First-principles data

When Cs2HfF6 (P-3m1) is calculated with r2SCAN, the calculated minimum direct band gap is 8.27 eV.

We ran r2SCAN+rVV10 on monoclinic SnGeS3 (P21/c) and found that its E_f is -0.45 eV per atom.

We ran r2SCAN on tetragonal Ho3NiBi3 (I-4m2) and found that its V/N is 27.3 A^3/atom.

We ran r2SCAN+rVV10 on the (041) surface of MAB phase Mo2AlB2 (Cmmm) and found that its work function is 4.63 eV.

When tetragonal LiRhBi (P4/nmm) is calculated with r2SCAN+rVV10, the ρ_calc is 9.36 g/cm^3, the formation energy with respect to competing phases is -28 meV/atom, the atomisation energy per atom is 3.73 eV per atom and the density of states at the Fermi level is 0.49 per eV per atom.

When cubic BaSrPtHg (F-43m) is calculated with r2SCAN, the net spin moment is 0.00 μB/atom.

When cubic Ba3Ir4Ge4 (I-43m) is calculated with r2SCAN+rVV10, the E_f is -0.61 eV per atom.

We ran r2SCAN on the (10-13) surface of CaAlSi (P63/mmc) and found that its surface energy γ is 0.96 J m⁻².

When trigonal Be2PoTe (P3m1) (gap: HSE06, wavelength: 589, thickness: 500) is calculated with an independent-particle absorption spectrum (r2SCAN+rVV10, shifted to HSE06's gap), the Abbe no. is 12.0.

When rhombohedral Tb3Ni4Cd2 (R3m) is calculated with r2SCAN (remark: 4f moments left out), the net spin moment is 0.00 μB/atom.

We ran band alignment in G0W0 (on r2SCAN's bands) on the (100) surface plane of thorite (thorium silicate) and found that its E_vac − E_VBM at the G0W0 level is 8.98 eV and its one-shot GW electron affinity at the most stable facet is 0.23 eV.

We ran r2SCAN on tetragonal tantalum oxynitride (I41md) and found that its bulk modulus K is 222 GPa.

We ran PBE on tetragonal BaMo4P3 (P4/mmm) and found that its net spin moment is 0.00 μB/atom.

When the H–Si–CH2–Si(O)–CH3 surface dimer (ε = +1%) is calculated with Quantum ESPRESSO (PBE, equivalent core), the O(1s) core-electron binding energy shift is -1.19 eV, the ΔEB(Si 2p) of the left atom is 0.50 eV and the ΔBE(Si 2p, right atom) is 1.07 eV.

We ran HSE (33% exact exchange) with Kumagai-Oba correction on a crystal of GaSb grown at anion share 0.9 and a temperature of 700 °C, with cadmium doping of 10^20.01 per cm³ and found that its acceptor ionization energy EA is 0.0128 eV.

When the (010) surface of Ba5Pd3Sn2 (Cmcm) is calculated with r2SCAN+rVV10, the surface energy γ is 0.42 J m⁻².

When RbBaBiF6 (Imm2) is calculated with r2SCAN, the ρ_calc is 5.47 g/cm^3, the formation energy with respect to competing phases is 29 meV/atom and the atomisation energy per atom is 4.37 eV per atom.

We ran PBEsol on 6 µm of 3C-BP, doped to 2e15 cm⁻³ and found that its energy relative to the constituent binaries is 0.0 meV/atom.

When ZrSnO4 (Cmmm) is calculated with HSE06, the calculated VBM–CBM gap is 3.89 eV.

We ran HSE (33% exact exchange) defect energies in mass action on a crystal of SnSe grown at anion share 1 and a temperature of 450 °C, with sodium doping of 10^19 per cm³ and found that its log₁₀ of the free-hole density nh in cm⁻³ is 19.10, its base-10 logarithm of the compensating charge per cubic centimeter is 14.26 and its μ − μ_sat is -0.114 eV.

We ran VASP (PBEsol with hybrid band edges) on WSe2:Ta,F ([Ta] = 10^18 cm⁻³, [F] = 10^19.1 cm⁻³) grown at 600 °C with anion share 0.7 and found that its log₁₀ of the free-hole density nh in cm⁻³ is 18.42 and its μ − μ_sat is 1.32 eV.

We ran PBE on orthorhombic Ca3Au4(010) surface (Immm) and found that its work function is 2.68 eV.

When GeHF2(NEt2), 450 °C is calculated with B3LYP-D3(BJ) saddle energies with OrbMol vibrations in transition-state theory, the base-10 logarithm of the selectivity for oxide is 1.99.

We ran r2SCAN+U on rhombohedral CoAl3O6 (R3) and found that its net spin moment is 0.00 μB/atom.